Relaxed structures from a DFT study of an adlayer of CH3O on Al-terminated NiAl(100)

They can include metastable forms and reference structures, such as a clean host or a free molecule. Learned potentials proposed many of the starting structures, and made any amorphous part.

A slab (Al48C6H18Ni36O6), relaxed in rev-vdW-DF2 with the first 48 atoms held:
114
Lattice="10.3862 0 0 -3.9947 9.5872 0 0 0 27.5" pbc="T T F"
Al 1.997 0.4 6
Al 5.992 1.198 6
Al -0.399 1.997 6
Al 3.595 2.796 6
Al 7.59 3.595 6
Al 1.198 4.394 6
Al 5.193 5.193 6
Al -1.198 5.992 6
Al 2.796 6.791 6
Al 6.791 7.59 6
Al 0.399 8.389 6
Al 4.394 9.188 6
Ni 0 0 7.44
Ni 3.995 0.799 7.44
Ni 7.989 1.598 7.44
Ni 1.598 2.397 7.44
Ni 5.593 3.196 7.44
Ni -0.799 3.995 7.44
Ni 3.196 4.794 7.44
Ni 7.19 5.593 7.44
Ni 0.799 6.392 7.44
Ni 4.794 7.19 7.44
Ni -1.598 7.989 7.44
Ni 2.397 8.788 7.44
Al 1.997 0.4 8.881
Al 5.992 1.198 8.881
Al -0.399 1.997 8.881
Al 3.595 2.796 8.881
Al 7.59 3.595 8.881
Al 1.198 4.394 8.881
Al 5.193 5.193 8.881
Al -1.198 5.992 8.881
Al 2.796 6.791 8.881
Al 6.791 7.59 8.881
Al 0.399 8.389 8.881
Al 4.394 9.188 8.881
Ni 0 0 10.321
Ni 3.995 0.799 10.321
Ni 7.989 1.598 10.321
Ni 1.598 2.397 10.321
Ni 5.593 3.196 10.321
Ni -0.799 3.995 10.321
Ni 3.196 4.794 10.321
Ni 7.19 5.593 10.321
Ni 0.799 6.392 10.321
Ni 4.794 7.19 10.321
Ni -1.598 7.989 10.321
Ni 2.397 8.788 10.321
Al 2.044 0.368 11.741
Al -0.451 2.032 11.744
Al 3.643 2.765 11.742
Al 1.147 4.429 11.744
Al 5.219 5.165 11.747
Al 6.827 7.577 11.746
Al 6.01 1.185 11.818
Al 7.576 3.6 11.817
Al -1.209 6.003 11.817
Al 2.763 6.813 11.754
Al 0.419 8.378 11.817
Al 4.361 9.21 11.755
Ni 1.589 2.403 12.998
Ni 0.006 0.022 13.076
Ni 3.178 4.779 13.076
Ni 4.797 7.188 13.073
Ni 4.066 0.751 13.284
Ni 7.963 1.617 13.337
Ni -0.88 4.05 13.326
Ni 0.769 6.408 13.336
Ni 5.632 3.148 13.364
Ni 7.185 5.595 13.364
Ni -1.537 7.973 13.364
Ni 2.395 8.79 13.442
Al 1.96 0.49 14.52
Al -0.308 1.998 14.539
Al 3.498 2.796 14.52
Al 1.232 4.31 14.539
Al 5.102 5.207 14.554
Al 2.869 6.704 14.587
Al 6.745 7.668 14.551
Al 4.504 9.153 14.589
Al 5.983 1.199 14.912
Al 7.589 3.596 14.903
Al -1.2 5.993 14.903
Al 0.395 8.397 14.912
O 4.041 5.975 15.947
O 5.63 8.35 15.948
O 5.14 0.035 16.202
O 6.792 2.392 16.196
O 8.383 4.798 16.203
O -0.395 7.191 16.196
H 6.75 5.888 16.941
H -0.006 0.282 17.172
H 2.926 4.701 17.176
C 3.745 5.443 17.237
C 6.015 8.827 17.235
C 7.621 5.306 17.302
H 3.417 0.106 17.389
C 4.448 0.496 17.373
H 7.486 0.8 17.362
H 4.393 1.598 17.378
C 7.468 1.904 17.363
H 8.509 2.268 17.389
H 0.374 5.653 17.391
C 0.316 6.755 17.363
H 1.342 7.158 17.359
H 4.638 4.944 17.646
H 6.82 8.194 17.64
H 7.252 4.474 17.921
H -2.138 5.961 17.924
H 3.451 6.263 17.914
H 5.149 8.785 17.917
H 4.981 0.154 18.277
H 6.938 2.241 18.27
H -0.196 7.119 18.27

A slab (Al48C6H18Ni36O6), relaxed in rev-vdW-DF2 with the first 48 atoms held:
114
Lattice="10.3862 0 0 -3.9947 9.5872 0 0 0 27.5" pbc="T T F"
Al 1.997 0.4 6
Al 5.992 1.198 6
Al -0.399 1.997 6
Al 3.595 2.796 6
Al 7.59 3.595 6
Al 1.198 4.394 6
Al 5.193 5.193 6
Al -1.198 5.992 6
Al 2.796 6.791 6
Al 6.791 7.59 6
Al 0.399 8.389 6
Al 4.394 9.188 6
Ni 0 0 7.44
Ni 3.995 0.799 7.44
Ni 7.989 1.598 7.44
Ni 1.598 2.397 7.44
Ni 5.593 3.196 7.44
Ni -0.799 3.995 7.44
Ni 3.196 4.794 7.44
Ni 7.19 5.593 7.44
Ni 0.799 6.392 7.44
Ni 4.794 7.19 7.44
Ni -1.598 7.989 7.44
Ni 2.397 8.788 7.44
Al 1.997 0.4 8.881
Al 5.992 1.198 8.881
Al -0.399 1.997 8.881
Al 3.595 2.796 8.881
Al 7.59 3.595 8.881
Al 1.198 4.394 8.881
Al 5.193 5.193 8.881
Al -1.198 5.992 8.881
Al 2.796 6.791 8.881
Al 6.791 7.59 8.881
Al 0.399 8.389 8.881
Al 4.394 9.188 8.881
Ni 0 0 10.321
Ni 3.995 0.799 10.321
Ni 7.989 1.598 10.321
Ni 1.598 2.397 10.321
Ni 5.593 3.196 10.321
Ni -0.799 3.995 10.321
Ni 3.196 4.794 10.321
Ni 7.19 5.593 10.321
Ni 0.799 6.392 10.321
Ni 4.794 7.19 10.321
Ni -1.598 7.989 10.321
Ni 2.397 8.788 10.321
Al -0.441 2.002 11.719
Al 3.623 2.773 11.741
Al 1.139 4.444 11.737
Al 5.168 5.166 11.742
Al 2.07 0.367 11.755
Al 6.05 1.198 11.784
Al 7.55 3.59 11.776
Al -1.212 6.026 11.821
Al 2.753 6.8 11.773
Al 6.832 7.592 11.761
Al 0.422 8.348 11.833
Al 4.407 9.218 11.754
Ni 1.538 2.432 13.019
Ni 0.087 0.049 13.145
Ni 3.098 4.757 13.144
Ni 4.788 7.201 13.075
Ni 4.16 0.775 13.197
Ni -0.888 3.976 13.165
Ni 5.617 3.146 13.319
Ni 7.087 5.558 13.287
Ni 8.004 1.647 13.378
Ni 2.506 8.837 13.361
Ni 0.741 6.359 13.548
Ni -1.509 7.98 13.505
Al 2.068 0.517 14.51
Al 3.531 2.76 14.508
Al -0.306 2.024 14.585
Al 1.161 4.269 14.586
Al 5.054 5.194 14.554
Al 2.868 6.753 14.597
Al 6.742 7.628 14.553
Al 4.553 9.175 14.6
Al -1.306 5.886 14.683
Al 0.513 8.449 14.733
Al 7.525 3.597 14.848
Al 5.99 1.2 14.885
O 4.008 6.022 15.948
O 0.394 3.198 15.971
O 5.651 8.318 15.971
O -1.979 4.807 16.111
O 6.728 2.41 16.194
O 1.18 9.525 16.167
H 0.283 0.209 17.038
H 6.853 5.885 17.012
H 3.394 0.476 17.132
H 3.447 4.468 17.223
C 6.105 8.86 17.205
C 7.427 1.933 17.35
H 8.491 2.215 17.304
H 1.833 2.53 17.329
C 0.842 3.023 17.309
C 7.79 5.353 17.274
C 3.706 5.544 17.254
C 4.451 0.245 17.364
H 7.36 0.834 17.415
H 2.855 6.108 17.671
H 6.769 8.14 17.709
H 0.916 4.008 17.802
H -1.909 6.068 17.757
H 4.895 1.122 17.858
H 0.125 2.403 17.871
H 4.582 5.681 17.911
H 5.243 9.07 17.859
H 7.55 4.551 17.988
H 0.497 8.967 18.047
H 6.982 2.365 18.262

A slab (Al48C6H18Ni36O6), relaxed in rev-vdW-DF2 with the first 48 atoms held:
114
Lattice="10.3862 0 0 -3.9947 9.5872 0 0 0 27.5" pbc="T T F"
Al 1.997 0.4 6
Al 5.992 1.198 6
Al -0.399 1.997 6
Al 3.595 2.796 6
Al 7.59 3.595 6
Al 1.198 4.394 6
Al 5.193 5.193 6
Al -1.198 5.992 6
Al 2.796 6.791 6
Al 6.791 7.59 6
Al 0.399 8.389 6
Al 4.394 9.188 6
Ni 0 0 7.44
Ni 3.995 0.799 7.44
Ni 7.989 1.598 7.44
Ni 1.598 2.397 7.44
Ni 5.593 3.196 7.44
Ni -0.799 3.995 7.44
Ni 3.196 4.794 7.44
Ni 7.19 5.593 7.44
Ni 0.799 6.392 7.44
Ni 4.794 7.19 7.44
Ni -1.598 7.989 7.44
Ni 2.397 8.788 7.44
Al 1.997 0.4 8.881
Al 5.992 1.198 8.881
Al -0.399 1.997 8.881
Al 3.595 2.796 8.881
Al 7.59 3.595 8.881
Al 1.198 4.394 8.881
Al 5.193 5.193 8.881
Al -1.198 5.992 8.881
Al 2.796 6.791 8.881
Al 6.791 7.59 8.881
Al 0.399 8.389 8.881
Al 4.394 9.188 8.881
Ni 0 0 10.321
Ni 3.995 0.799 10.321
Ni 7.989 1.598 10.321
Ni 1.598 2.397 10.321
Ni 5.593 3.196 10.321
Ni -0.799 3.995 10.321
Ni 3.196 4.794 10.321
Ni 7.19 5.593 10.321
Ni 0.799 6.392 10.321
Ni 4.794 7.19 10.321
Ni -1.598 7.989 10.321
Ni 2.397 8.788 10.321
Al 2.039 0.37 11.723
Al -0.455 2.025 11.739
Al 6.827 7.571 11.733
Al 4.358 9.221 11.749
Al 5.959 1.201 11.803
Al 3.607 2.772 11.768
Al 7.56 3.631 11.8
Al 1.177 4.385 11.764
Al 5.213 5.191 11.764
Al -1.184 5.974 11.789
Al 2.801 6.809 11.763
Al 0.437 8.376 11.783
Ni 0.04 0.003 13.057
Ni 1.546 2.299 13.134
Ni 3.205 4.792 13.121
Ni 7.863 1.682 13.238
Ni 4.846 7.239 13.16
Ni -1.514 7.945 13.206
Ni 3.993 0.723 13.313
Ni -0.879 4.03 13.305
Ni 0.837 6.381 13.294
Ni 5.589 3.204 13.368
Ni 7.223 5.642 13.361
Ni 2.366 8.814 13.352
Al -0.438 1.966 14.505
Al 1.229 4.295 14.545
Al 4.451 9.246 14.506
Al 1.937 0.364 14.577
Al 3.496 2.787 14.553
Al 5.138 5.26 14.594
Al 2.907 6.757 14.602
Al 6.819 7.715 14.576
Al -1.166 5.964 14.848
Al 0.434 8.367 14.845
Al 5.967 1.212 14.887
Al 7.567 3.612 14.886
O 4.077 6.039 15.999
O -2.772 8.834 15.977
O -0.36 7.165 16.114
O 6.8 2.389 16.174
O 8.382 4.804 16.179
O 1.178 9.582 16.163
H 6.852 6.03 16.928
H 10.021 0.001 17.111
H 2.933 4.701 17.137
H 4.114 1.475 17.207
C -3.331 9.205 17.239
C 4.472 0.436 17.335
H 7.592 0.832 17.326
C 7.637 5.33 17.28
C 3.742 5.446 17.256
H 0.431 5.634 17.301
C 0.332 6.733 17.293
H 1.34 7.177 17.326
C 7.469 1.928 17.357
H 8.47 2.385 17.432
H -0.394 9.378 17.518
H 1.278 0.408 17.699
H 4.627 4.937 17.672
H 7.148 4.511 17.829
H -3.352 8.325 17.904
H -2.08 5.871 17.965
H 3.419 6.234 17.957
H 5.144 0.391 18.208
H 6.876 2.2 18.247
H -0.22 7.057 18.192

A slab (Al48C7H21Ni36O7), relaxed in rev-vdW-DF2 with the first 48 atoms held:
119
Lattice="10.3862 0 0 -3.9947 9.5872 0 0 0 27.5" pbc="T T F"
Al 1.997 0.4 6
Al 5.992 1.198 6
Al -0.399 1.997 6
Al 3.595 2.796 6
Al 7.59 3.595 6
Al 1.198 4.394 6
Al 5.193 5.193 6
Al -1.198 5.992 6
Al 2.796 6.791 6
Al 6.791 7.59 6
Al 0.399 8.389 6
Al 4.394 9.188 6
Ni 0 0 7.44
Ni 3.995 0.799 7.44
Ni 7.989 1.598 7.44
Ni 1.598 2.397 7.44
Ni 5.593 3.196 7.44
Ni -0.799 3.995 7.44
Ni 3.196 4.794 7.44
Ni 7.19 5.593 7.44
Ni 0.799 6.392 7.44
Ni 4.794 7.19 7.44
Ni -1.598 7.989 7.44
Ni 2.397 8.788 7.44
Al 1.997 0.4 8.881
Al 5.992 1.198 8.881
Al -0.399 1.997 8.881
Al 3.595 2.796 8.881
Al 7.59 3.595 8.881
Al 1.198 4.394 8.881
Al 5.193 5.193 8.881
Al -1.198 5.992 8.881
Al 2.796 6.791 8.881
Al 6.791 7.59 8.881
Al 0.399 8.389 8.881
Al 4.394 9.188 8.881
Ni 0 0 10.321
Ni 3.995 0.799 10.321
Ni 7.989 1.598 10.321
Ni 1.598 2.397 10.321
Ni 5.593 3.196 10.321
Ni -0.799 3.995 10.321
Ni 3.196 4.794 10.321
Ni 7.19 5.593 10.321
Ni 0.799 6.392 10.321
Ni 4.794 7.19 10.321
Ni -1.598 7.989 10.321
Ni 2.397 8.788 10.321
Al 2.052 0.379 11.738
Al -0.449 2.026 11.721
Al 3.631 2.754 11.739
Al 1.156 4.425 11.725
Al 5.193 5.17 11.747
Al 6.818 7.598 11.745
Al 6.034 1.183 11.809
Al 7.559 3.602 11.794
Al -1.212 6.017 11.793
Al 2.769 6.796 11.763
Al 0.433 8.353 11.81
Al 4.375 9.215 11.76
Ni 1.542 2.425 13.027
Ni 0.028 0.067 13.117
Ni 3.141 4.736 13.13
Ni 4.792 7.205 13.076
Ni 4.13 0.706 13.242
Ni -0.871 4.044 13.202
Ni 5.623 3.143 13.32
Ni 7.157 5.622 13.32
Ni -1.526 7.974 13.323
Ni 7.996 1.656 13.372
Ni 0.764 6.35 13.371
Ni 2.427 8.77 13.425
Al 2.024 0.471 14.484
Al 3.53 2.737 14.482
Al 5.098 5.205 14.54
Al 6.753 7.685 14.545
Al -0.317 2.042 14.566
Al 1.183 4.275 14.585
Al 2.869 6.697 14.595
Al 4.504 9.176 14.599
Al 7.552 3.625 14.844
Al -1.221 6.02 14.842
Al 6 1.196 14.894
Al 0.421 8.387 14.892
O 5.629 8.371 15.933
O 0.382 3.149 15.989
O 4.069 5.992 15.967
O -1.993 4.807 16.115
O 5.169 0.025 16.197
O 6.735 2.449 16.177
O -0.429 7.22 16.176
H 3 4.539 17.023
H 1.907 2.283 17.13
C 0.903 2.733 17.248
C 3.706 5.374 17.195
C 7.774 5.242 17.327
H 0.411 5.676 17.313
C 5.833 8.527 17.328
H 3.444 0.09 17.377
C 4.478 0.476 17.37
H 4.433 1.578 17.389
C 7.377 2.029 17.384
H 8.443 2.311 17.377
H 6.72 4.918 17.359
H -2.583 6.341 17.401
C 0.249 6.767 17.353
H 1.229 7.263 17.445
H 7.304 0.934 17.495
H -3.564 8.982 17.524
H 0.236 1.98 17.699
H 4.602 4.966 17.692
H 5.78 7.547 17.83
H 5.054 9.18 17.753
H 0.969 3.599 17.929
H 3.235 6.117 17.861
H 8.302 4.812 18.196
H -0.352 7.005 18.247
H 5.005 0.119 18.272
H 6.89 2.501 18.254

A slab (Al48C7H21Ni36O7), relaxed in rev-vdW-DF2 with the first 48 atoms held:
119
Lattice="10.3862 0 0 -3.9947 9.5872 0 0 0 27.5" pbc="T T F"
Al 1.997 0.4 6
Al 5.992 1.198 6
Al -0.399 1.997 6
Al 3.595 2.796 6
Al 7.59 3.595 6
Al 1.198 4.394 6
Al 5.193 5.193 6
Al -1.198 5.992 6
Al 2.796 6.791 6
Al 6.791 7.59 6
Al 0.399 8.389 6
Al 4.394 9.188 6
Ni 0 0 7.44
Ni 3.995 0.799 7.44
Ni 7.989 1.598 7.44
Ni 1.598 2.397 7.44
Ni 5.593 3.196 7.44
Ni -0.799 3.995 7.44
Ni 3.196 4.794 7.44
Ni 7.19 5.593 7.44
Ni 0.799 6.392 7.44
Ni 4.794 7.19 7.44
Ni -1.598 7.989 7.44
Ni 2.397 8.788 7.44
Al 1.997 0.4 8.881
Al 5.992 1.198 8.881
Al -0.399 1.997 8.881
Al 3.595 2.796 8.881
Al 7.59 3.595 8.881
Al 1.198 4.394 8.881
Al 5.193 5.193 8.881
Al -1.198 5.992 8.881
Al 2.796 6.791 8.881
Al 6.791 7.59 8.881
Al 0.399 8.389 8.881
Al 4.394 9.188 8.881
Ni 0 0 10.321
Ni 3.995 0.799 10.321
Ni 7.989 1.598 10.321
Ni 1.598 2.397 10.321
Ni 5.593 3.196 10.321
Ni -0.799 3.995 10.321
Ni 3.196 4.794 10.321
Ni 7.19 5.593 10.321
Ni 0.799 6.392 10.321
Ni 4.794 7.19 10.321
Ni -1.598 7.989 10.321
Ni 2.397 8.788 10.321
Al 2.052 0.379 11.738
Al -0.449 2.026 11.721
Al 3.631 2.754 11.739
Al 1.156 4.425 11.725
Al 5.193 5.17 11.747
Al 6.818 7.598 11.745
Al 6.034 1.183 11.808
Al 7.559 3.602 11.795
Al -1.212 6.017 11.793
Al 2.769 6.795 11.763
Al 0.433 8.352 11.81
Al 4.375 9.215 11.76
Ni 1.542 2.424 13.027
Ni 0.028 0.066 13.117
Ni 3.141 4.736 13.131
Ni 4.792 7.204 13.076
Ni 4.13 0.705 13.241
Ni -0.871 4.044 13.202
Ni 5.623 3.143 13.321
Ni 7.158 5.622 13.321
Ni -1.526 7.974 13.324
Ni 7.996 1.656 13.371
Ni 0.764 6.349 13.371
Ni 2.427 8.769 13.425
Al 2.024 0.47 14.483
Al 3.53 2.737 14.482
Al 5.099 5.205 14.54
Al 6.754 7.686 14.547
Al -0.317 2.041 14.564
Al 1.183 4.274 14.585
Al 2.869 6.697 14.595
Al 4.503 9.176 14.598
Al 7.552 3.624 14.844
Al -1.221 6.02 14.843
Al 6 1.196 14.894
Al 0.421 8.387 14.892
O 5.63 8.377 15.932
O 0.382 3.146 15.989
O 4.07 5.992 15.968
O -1.992 4.806 16.115
O 5.169 0.024 16.196
O 6.736 2.447 16.178
O -0.428 7.219 16.177
H 2.996 4.535 17.015
H 1.913 2.285 17.125
C 0.905 2.726 17.245
C 3.705 5.368 17.193
C 7.781 5.235 17.332
H 0.412 5.675 17.313
C 5.803 8.493 17.335
H 3.445 0.093 17.377
C 4.479 0.475 17.37
H 4.439 1.577 17.392
C 7.384 2.022 17.38
H 8.452 2.295 17.365
H 6.728 4.91 17.368
H -2.575 6.333 17.41
C 0.252 6.766 17.352
H 1.234 7.259 17.44
H 7.302 0.928 17.491
H -3.601 8.95 17.565
H 0.244 1.964 17.691
H 4.599 4.952 17.686
H 5.749 7.498 17.808
H 5.011 9.127 17.763
H 0.964 3.588 17.933
H 3.237 6.107 17.864
H 8.315 4.802 18.196
H -0.345 7.007 18.248
H 5.005 0.114 18.272
H 6.907 2.498 18.254

A slab (Al48C7H21Ni36O7), relaxed in rev-vdW-DF2 with the first 48 atoms held:
119
Lattice="10.3862 0 0 -3.9947 9.5872 0 0 0 27.5" pbc="T T F"
Al 1.997 0.4 6
Al 5.992 1.198 6
Al -0.399 1.997 6
Al 3.595 2.796 6
Al 7.59 3.595 6
Al 1.198 4.394 6
Al 5.193 5.193 6
Al -1.198 5.992 6
Al 2.796 6.791 6
Al 6.791 7.59 6
Al 0.399 8.389 6
Al 4.394 9.188 6
Ni 0 0 7.44
Ni 3.995 0.799 7.44
Ni 7.989 1.598 7.44
Ni 1.598 2.397 7.44
Ni 5.593 3.196 7.44
Ni -0.799 3.995 7.44
Ni 3.196 4.794 7.44
Ni 7.19 5.593 7.44
Ni 0.799 6.392 7.44
Ni 4.794 7.19 7.44
Ni -1.598 7.989 7.44
Ni 2.397 8.788 7.44
Al 1.997 0.4 8.881
Al 5.992 1.198 8.881
Al -0.399 1.997 8.881
Al 3.595 2.796 8.881
Al 7.59 3.595 8.881
Al 1.198 4.394 8.881
Al 5.193 5.193 8.881
Al -1.198 5.992 8.881
Al 2.796 6.791 8.881
Al 6.791 7.59 8.881
Al 0.399 8.389 8.881
Al 4.394 9.188 8.881
Ni 0 0 10.321
Ni 3.995 0.799 10.321
Ni 7.989 1.598 10.321
Ni 1.598 2.397 10.321
Ni 5.593 3.196 10.321
Ni -0.799 3.995 10.321
Ni 3.196 4.794 10.321
Ni 7.19 5.593 10.321
Ni 0.799 6.392 10.321
Ni 4.794 7.19 10.321
Ni -1.598 7.989 10.321
Ni 2.397 8.788 10.321
Al 2.053 0.384 11.739
Al -0.448 2.027 11.722
Al 3.634 2.752 11.741
Al 1.153 4.43 11.723
Al 5.192 5.164 11.744
Al 6.815 7.601 11.742
Al 6.035 1.18 11.81
Al 7.559 3.597 11.795
Al -1.211 6.02 11.793
Al 2.766 6.796 11.764
Al 0.434 8.355 11.809
Al 4.377 9.211 11.762
Ni 1.541 2.438 13.026
Ni 0.032 0.077 13.122
Ni 3.138 4.734 13.125
Ni 4.787 7.19 13.074
Ni 4.132 0.704 13.244
Ni -0.873 4.048 13.203
Ni 5.626 3.128 13.337
Ni 7.158 5.616 13.303
Ni -1.528 7.986 13.319
Ni 8.005 1.642 13.365
Ni 0.761 6.362 13.376
Ni 2.429 8.763 13.433
Al 2.024 0.483 14.486
Al 3.53 2.736 14.488
Al 5.099 5.192 14.528
Al 6.754 7.678 14.523
Al -0.309 2.051 14.57
Al 1.183 4.291 14.581
Al 2.869 6.688 14.604
Al 4.517 9.155 14.595
Al 7.556 3.612 14.841
Al -1.239 6.014 14.841
Al 6.008 1.184 14.9
Al 0.41 8.384 14.897
O 5.646 8.32 15.948
O 0.38 3.203 15.981
O 4.079 5.97 15.951
O 8.338 4.817 16.137
O 5.162 0.02 16.198
O 6.792 2.402 16.198
O -0.461 7.216 16.174
H 6.766 6.024 16.812
H 8.481 1.377 16.872
H 0.238 0.145 17.132
H 3.134 4.501 17.097
H 1.754 2.227 17.22
C 7.542 5.336 17.203
C 3.784 5.39 17.215
C 6.061 8.786 17.225
H 3.395 0.22 17.303
C 7.583 1.891 17.269
C 0.856 2.872 17.281
H 1.28 7.008 17.316
C 4.467 0.479 17.366
C 0.203 6.77 17.36
H 4.551 1.575 17.453
H 0.091 5.68 17.474
H 7.031 4.515 17.728
H 4.716 5.07 17.708
H 6.718 8.041 17.702
H 0.068 2.343 17.842
H 1.115 3.791 17.83
H 7.002 1.166 17.861
H 7.921 2.709 17.924
H -2.213 5.884 17.918
H 3.277 6.13 17.857
H 5.18 8.947 17.868
H -0.229 7.271 18.243
H 4.901 0.007 18.265

A slab (Al48C7H21Ni36O7), relaxed in rev-vdW-DF2 with the first 48 atoms held:
119
Lattice="10.3862 0 0 -3.9947 9.5872 0 0 0 27.5" pbc="T T F"
Al 1.997 0.4 6
Al 5.992 1.198 6
Al -0.399 1.997 6
Al 3.595 2.796 6
Al 7.59 3.595 6
Al 1.198 4.394 6
Al 5.193 5.193 6
Al -1.198 5.992 6
Al 2.796 6.791 6
Al 6.791 7.59 6
Al 0.399 8.389 6
Al 4.394 9.188 6
Ni 0 0 7.44
Ni 3.995 0.799 7.44
Ni 7.989 1.598 7.44
Ni 1.598 2.397 7.44
Ni 5.593 3.196 7.44
Ni -0.799 3.995 7.44
Ni 3.196 4.794 7.44
Ni 7.19 5.593 7.44
Ni 0.799 6.392 7.44
Ni 4.794 7.19 7.44
Ni -1.598 7.989 7.44
Ni 2.397 8.788 7.44
Al 1.997 0.4 8.881
Al 5.992 1.198 8.881
Al -0.399 1.997 8.881
Al 3.595 2.796 8.881
Al 7.59 3.595 8.881
Al 1.198 4.394 8.881
Al 5.193 5.193 8.881
Al -1.198 5.992 8.881
Al 2.796 6.791 8.881
Al 6.791 7.59 8.881
Al 0.399 8.389 8.881
Al 4.394 9.188 8.881
Ni 0 0 10.321
Ni 3.995 0.799 10.321
Ni 7.989 1.598 10.321
Ni 1.598 2.397 10.321
Ni 5.593 3.196 10.321
Ni -0.799 3.995 10.321
Ni 3.196 4.794 10.321
Ni 7.19 5.593 10.321
Ni 0.799 6.392 10.321
Ni 4.794 7.19 10.321
Ni -1.598 7.989 10.321
Ni 2.397 8.788 10.321
Al 2.031 0.376 11.736
Al -0.436 2 11.734
Al 3.623 2.767 11.741
Al 1.165 4.416 11.733
Al 5.189 5.181 11.748
Al 6.031 1.193 11.794
Al 7.56 3.618 11.771
Al -1.198 6.007 11.784
Al 2.782 6.799 11.766
Al 6.815 7.602 11.753
Al 0.415 8.35 11.796
Al 4.379 9.215 11.757
Ni 1.547 2.403 13.048
Ni 3.154 4.758 13.135
Ni 4.82 7.211 13.126
Ni 0.042 0.024 13.242
Ni 4.116 0.736 13.201
Ni -0.861 4.031 13.195
Ni 7.984 1.725 13.29
Ni 5.617 3.171 13.321
Ni 7.176 5.625 13.268
Ni -1.56 7.945 13.296
Ni 0.783 6.344 13.373
Ni 2.341 8.757 13.354
Al 2.064 0.465 14.469
Al 3.536 2.758 14.498
Al 4.404 9.232 14.486
Al -0.341 2.023 14.579
Al 1.187 4.264 14.59
Al 5.108 5.209 14.558
Al 2.879 6.73 14.607
Al 6.765 7.636 14.637
Al 7.531 3.617 14.845
Al -1.215 6.009 14.849
Al 5.987 1.192 14.857
Al 0.38 8.392 14.867
O 4.073 6.035 15.938
O 0.369 3.131 15.994
O 5.156 0.017 16.147
O 8.37 4.793 16.077
O 6.779 2.377 16.156
O -0.405 7.205 16.156
O 6.747 7.452 16.395
H 1.933 2.223 17.051
C 0.961 2.723 17.229
H -2.81 9.191 17.198
H 7.476 0.75 17.273
C 7.479 1.853 17.294
H 8.526 2.192 17.295
H 0.538 5.691 17.256
C 3.977 5.714 17.322
C 0.322 6.772 17.311
H 3.51 0.03 17.435
C 4.524 0.455 17.358
H 4.444 1.555 17.372
H 1.282 7.31 17.38
C 6.775 8.44 17.379
H 5.816 9 17.437
H 3.484 4.733 17.462
C 8.058 4.972 17.463
H 7.058 4.564 17.675
H -2.337 6.042 17.7
H 0.292 2.021 17.752
H 4.989 5.683 17.754
H 3.395 6.49 17.844
H 1.127 3.606 17.869
H -1.586 4.443 18.085
H 5.119 0.125 18.228
H 6.991 2.197 18.222
H -0.263 6.975 18.223
H 6.959 7.986 18.374

A slab (Al48C8H24Ni36O8), relaxed in rev-vdW-DF2 with the first 48 atoms held:
124
Lattice="10.3862 0 0 -3.9947 9.5872 0 0 0 27.5" pbc="T T F"
Al 1.997 0.4 6
Al 5.992 1.198 6
Al -0.399 1.997 6
Al 3.595 2.796 6
Al 7.59 3.595 6
Al 1.198 4.394 6
Al 5.193 5.193 6
Al -1.198 5.992 6
Al 2.796 6.791 6
Al 6.791 7.59 6
Al 0.399 8.389 6
Al 4.394 9.188 6
Ni 0 0 7.44
Ni 3.995 0.799 7.44
Ni 7.989 1.598 7.44
Ni 1.598 2.397 7.44
Ni 5.593 3.196 7.44
Ni -0.799 3.995 7.44
Ni 3.196 4.794 7.44
Ni 7.19 5.593 7.44
Ni 0.799 6.392 7.44
Ni 4.794 7.19 7.44
Ni -1.598 7.989 7.44
Ni 2.397 8.788 7.44
Al 1.997 0.4 8.881
Al 5.992 1.198 8.881
Al -0.399 1.997 8.881
Al 3.595 2.796 8.881
Al 7.59 3.595 8.881
Al 1.198 4.394 8.881
Al 5.193 5.193 8.881
Al -1.198 5.992 8.881
Al 2.796 6.791 8.881
Al 6.791 7.59 8.881
Al 0.399 8.389 8.881
Al 4.394 9.188 8.881
Ni 0 0 10.321
Ni 3.995 0.799 10.321
Ni 7.989 1.598 10.321
Ni 1.598 2.397 10.321
Ni 5.593 3.196 10.321
Ni -0.799 3.995 10.321
Ni 3.196 4.794 10.321
Ni 7.19 5.593 10.321
Ni 0.799 6.392 10.321
Ni 4.794 7.19 10.321
Ni -1.598 7.989 10.321
Ni 2.397 8.788 10.321
Al 1.997 0.399 11.743
Al 3.595 2.796 11.743
Al 5.193 5.193 11.743
Al 6.791 7.59 11.743
Al 6.01 1.185 11.762
Al -0.419 2.009 11.763
Al 7.609 3.584 11.762
Al 1.18 4.408 11.763
Al -1.181 5.978 11.762
Al 2.777 6.802 11.763
Al 0.419 8.377 11.763
Al 4.376 9.201 11.763
Ni 10.299 0.057 13.204
Ni 4.081 0.741 13.204
Ni 1.526 2.445 13.191
Ni 5.665 3.147 13.191
Ni 3.109 4.851 13.204
Ni 7.277 5.535 13.204
Ni 4.721 7.238 13.191
Ni -1.526 7.941 13.191
Ni 7.982 1.602 13.287
Ni -0.792 3.99 13.288
Ni 0.791 6.396 13.287
Ni 2.403 8.784 13.287
Al 1.997 0.399 14.436
Al 3.595 2.796 14.437
Al 5.193 5.193 14.437
Al 6.791 7.59 14.437
Al 5.971 1.22 14.799
Al -0.371 1.986 14.798
Al 7.561 3.605 14.799
Al 1.219 4.371 14.799
Al -1.22 6.014 14.799
Al 2.825 6.78 14.798
Al 0.37 8.399 14.799
Al 4.415 9.165 14.798
O 5.131 0.041 16.076
O 9.25 0.757 16.075
O 6.707 2.453 16.125
O 0.483 3.14 16.124
O 8.327 4.834 16.076
O 2.059 5.551 16.075
O -0.484 7.246 16.125
O 3.678 7.933 16.124
H 1.343 1.5 17.104
H 4.861 2.616 17.104
H 2.327 2.975 17.104
H 5.844 4.092 17.104
H 4.539 6.294 17.104
H -2.329 7.41 17.104
H 5.523 7.769 17.104
H -1.346 8.886 17.105
C 1.291 2.6 17.178
C 5.897 2.991 17.179
C 4.487 7.394 17.178
C -1.293 7.785 17.179
C 9.099 0.857 17.485
C -1.915 4.737 17.487
C 1.909 5.65 17.485
C 1.282 9.531 17.487
H 6.236 0.374 17.801
H 8.138 0.427 17.797
H 9.127 1.91 17.796
H 8.441 3.685 17.801
H -0.954 5.167 17.801
H 0.948 5.22 17.798
H 1.938 6.703 17.797
H 1.253 8.478 17.8
H 9.912 0.315 18.003
H 4.462 0.486 18.001
H 2.722 5.108 18.003
H 7.658 5.281 18.001
H 6.316 2.712 18.161
H 0.871 2.88 18.16
H -0.874 7.505 18.161
H 4.066 7.673 18.16
